First-principles data

Task: estimate the PBEsol (partly with r²SCAN force constants) + T-matrix and Boltzmann transport result for Li$_{i}$ in β-Ga$_{2}$O$_{3}$ (q = +1, defect density 1×10²⁰ cm⁻³, without phonon-carrier scattering) (remark: the same calculation in r2SCAN missed its lab check on dopants that give free carriers; the defect's scattering is probably a little low).
Answer: avg. phonon-defect relaxation rate 1/τ$_{def}$ (f = 1.5 THz) 1.8 ns⁻¹, avg. phonon-defect relaxation rate 1/τ$_{def}$ (f = 2 THz) 18 ns⁻¹, avg. phonon-defect relaxation rate 1/τ$_{def}$ (f = 3 THz) 32 ns⁻¹, avg. phonon-defect relaxation rate 1/τ$_{def}$ (f = 4 THz) 62 ns⁻¹ and avg. phonon-defect relaxation rate 1/τ$_{def}$ (f = 6 THz) 70 ns⁻¹

Task: estimate the r²SCAN + T-matrix and Boltzmann transport result for Re$_{C}$ in cubic diamond (C) (q = -1, defect density 1×10²⁰ cm⁻³, without phonon-carrier scattering) (remark: this method missed its lab check on dopants that give free carriers).
Answer: avg. phonon-defect relaxation rate 1/τ$_{def}$ (f = 4 THz) 71 ns⁻¹, avg. phonon-defect relaxation rate 1/τ$_{def}$ (f = 6 THz) 290 ns⁻¹, avg. phonon-defect relaxation rate 1/τ$_{def}$ (f = 8 THz) 65 ns⁻¹, avg. phonon-defect relaxation rate 1/τ$_{def}$ (f = 12 THz) 56 ns⁻¹, avg. phonon-defect relaxation rate 1/τ$_{def}$ (f = 16 THz) 120 ns⁻¹ and avg. phonon-defect relaxation rate 1/τ$_{def}$ (f = 24 THz) 120 ns⁻¹

Q: What does PBEsol (partly with r²SCAN force constants) + T-matrix and Boltzmann transport give for a vacancy on the C sublattice of 4H-SiC (4H structure, h site of the C sublattice, defect charge +2, 1 × 10^20 defects per cm³, scattering by free carriers omitted) (remark: the same calculation in r2SCAN missed its lab check on dopants that give free carriers; the defect's scattering is probably a little low; from a small supercell, whose images affect the defect strongly; a lower structure may have been missed; this charge state may not be the stable one)?
A: The avg. phonon-defect relaxation rate 1/τ$_{def}$ (f = 2 THz) is 0.65 ns⁻¹, the avg. phonon-defect relaxation rate 1/τ$_{def}$ (f = 3 THz) is 4.5 ns⁻¹, the avg. phonon-defect relaxation rate 1/τ$_{def}$ (f = 4 THz) is 28 ns⁻¹, the avg. phonon-defect relaxation rate 1/τ$_{def}$ (f = 6 THz) is 230 ns⁻¹, the avg. phonon-defect relaxation rate 1/τ$_{def}$ (f = 8 THz) is 110 ns⁻¹ and the avg. phonon-defect relaxation rate 1/τ$_{def}$ (f = 12 THz) is 98 ns⁻¹.

Task: estimate the r²SCAN + T-matrix and Boltzmann transport result for Al$_{Ge}$ in zincblende GeSi (modeled as ordered, q = -1 defects at 1E20/cm³, no phonon scattering by electrons or holes) (remark: this method missed its lab check on dopants that give free carriers; the real, disordered material conducts heat much less well).
Answer: avg. phonon-defect relaxation rate 1/τ$_{def}$ (f = 0.5 THz) 0.0065 ns⁻¹, avg. phonon-defect relaxation rate 1/τ$_{def}$ (f = 1 THz) 0.10 ns⁻¹, avg. phonon-defect relaxation rate 1/τ$_{def}$ (f = 1.5 THz) 0.52 ns⁻¹, avg. phonon-defect relaxation rate 1/τ$_{def}$ (f = 2 THz) 1.9 ns⁻¹, avg. phonon-defect relaxation rate 1/τ$_{def}$ (f = 3 THz) 19 ns⁻¹ and avg. phonon-defect relaxation rate 1/τ$_{def}$ (f = 4 THz) 31 ns⁻¹

Task: estimate the r²SCAN + T-matrix and Boltzmann transport result for a vanadium substitutional on gallium in ZnInGaO$_{4}$ (R3m, #160) (modeled as ordered, q = +2 defects at 1E20/cm³, no phonon scattering by electrons or holes) (remark: this method missed its lab check on dopants that give free carriers; the defect's scattering is probably a little low; the real, disordered material conducts heat much less well).
Answer: avg. phonon-defect relaxation rate 1/τ$_{def}$ (f = 0.5 THz) 0.010 ns⁻¹, avg. phonon-defect relaxation rate 1/τ$_{def}$ (f = 1 THz) 0.14 ns⁻¹, avg. phonon-defect relaxation rate 1/τ$_{def}$ (f = 1.5 THz) 0.63 ns⁻¹, avg. phonon-defect relaxation rate 1/τ$_{def}$ (f = 2 THz) 2.2 ns⁻¹, avg. phonon-defect relaxation rate 1/τ$_{def}$ (f = 3 THz) 30 ns⁻¹ and avg. phonon-defect relaxation rate 1/τ$_{def}$ (f = 4 THz) 38 ns⁻¹